Simulation summary

At the PBEsol on HSE06 geometries level, the (S_{O} + Al_{Si}) complex in quartz (silica) [P3₂21] (charge +2, spin 1/2, about C1 symmetry, nucleus: O with 1 Si at 1.61 Å and 1 Al at 1.68 Å, 2.82 Å from the atom with the most spin) shows a ¹⁷O Fermi contact term of -12.1 MHz, a uniaxial hyperfine constant b of the oxygen-17 nucleus (A∥ = a + 2b) of -6.78 MHz, a ¹⁷O nuclear quadrupole coupling e²Qq/h of -3.80 MHz and a net unpaired spin inside the atomic Voronoi polyhedron of 0.046 electrons.
According to HSE06 ΔSCF on r2SCAN geometries, C on B's site next to C on N's site in h-BN [P63/mmc] (at the measured lattice, charge 0, atom: C with 1 C at 1.37 Å and 2 N at 1.41 Å, part of the defect) (remark: such values missed their lab check) has a ΔEB(C 1s) relative to C_N (q = -1) of 7.35 eV.
At the harmonic transition-state theory on rev-vdW-DF2 level, H₂_ads → 2 H_ads on Rh(211) (CH₂CHCH₂ precoverage = 2.8 nm⁻²) (1.07 nm² surface supercell) (remark: this method missed its lab check on clean surfaces' barriers; the barrier may be too high, as the path starts above the reactants' lowest state) shows a log10 of the backward rate constant in site⁻¹ s⁻¹ at 300 °C and unit coverages of 7.0 and a log10 of the reactive sticking coefficient at 300 °C, neglecting site blocking by the layer of -0.5.
At the transition-state theory on HSE06-D3(BJ)//r2SCAN+rVV10 with a ωB97M-V cluster correction level, the etch step (*Si)3SiI + HI(g) → (*Si)2SiI2 + *SiH (HI breaking the Si-Si back bond) on Si(111) surface with each topmost Si atom bonded to one H atom (1.15 nm² supercell) (remark: r2SCAN+rVV10 missed its lab check on barriers) shows a base-10 logarithm of the reaction rate in s⁻¹ per unoccupied site, starting from the gaseous reactant at 1 Torr and 25 °C of -29.9, a base-10 logarithm of the reaction rate in s⁻¹ per unoccupied site, starting from the gaseous reactant at 1 Torr and 250 °C of -15.8, a base-10 logarithm of the reaction rate in s⁻¹ per unoccupied site, starting from the gaseous reactant at 1 Torr and 600 °C of -8.2, a log₁₀ of the surface reaction rate constant k (s⁻¹) from the adsorbed state at 25 °C of -23.6 and a log₁₀ of the surface reaction rate constant k (s⁻¹) from the adsorbed state at 250 °C of -8.2.
According to r2SCAN+rVV10, P42/nmc ZrO₂ containing 3.12 cation% Y, 3.12 cation% Gd and compensating vacancies on 1.56% of O sites (no applied stress, one SQS realization with cell contents Zr₃₀YGdO₆₃) (remark: not checked against measurements) has an isotropic aggregate bulk modulus, (KV + KR)/2 of 193 GPa and a Hill shear modulus, GH of 77 GPa.
According to optB88-vdW//rev-vdW-DF2, the decomposition of surface-bound SiH₃CH₃ to surface-bound SiH₂CH₃ and H on Si-terminated PtSi(011) (b < a < c) bearing an F precoverage of 7.6 per nm² (1.58 nm² surface supercell) (remark: the same calculation in rev-vdW-DF2 missed its lab check on clean surfaces' barriers; the surface itself rearranges; the layer rearranges into a lower form than its reference; an adsorbed state may be short-lived; the layer has a lower arrangement that the search missed; the saddle has no imaginary mode on a rigid slab; counts from the reactant's rearranged layer; the top may be too high, as its layer is in a higher form than the reactant's; may include a further rebuilding of the surface) has a reverse activation energy relative to the separately adsorbed products of 0.73 eV.
According to r2SCAN, Nb on Hf's site next to a vacancy of O in monoclinic HfO2 [P21/c] (charge +1, on the O site with 4 Hf at 2.14 to 2.25 Å) (remark: the vacancy's electrons may be shared out unevenly) has a Bader charge of one O atom 2.0 Å from the defect center of -1.28 e, a Bader charge of one O atom 2.1 Å from the defect center of -1.34 e, a Bader charge of one O atom 2.2 Å from the defect center of -1.35 e, a Bader charge of one O atom 2.4 Å from the defect center of -1.23 e, a Hf Bader charge averaged over 2 atoms located 2.7 Å from the center of the defect of 2.52 e and a Bader charge of one O atom 2.7 Å from the defect center of -1.32 e.
According to DD-r2SCAN + one-dimensional multiphonon theory with HSE06 coupling, Fe on Ga's site next to interstitial N in wurtzite GaN [P63mc] (net spin 3 μB at charge +1 and 4 μB at charge 0, in a metastable form at charge +1) (remark: may be a broken-symmetry spin state; other routes probably dominate; such values missed their lab check badly, and real capture can be far faster) has a direct multiphonon electron capture cross-section at 300 K, charge state +1 of 2.6e-23 cm².